## H at the Σ5 (001) twist grain boundary in fcc Rh, 1.38 solute atoms per nm²
DFT-PBEsol results
remark: the same calculation in r2SCAN missed its lab check
minimum segregation energy over all sites, relative to the most stable bulk Rh site (negative if bound): -0.26 eV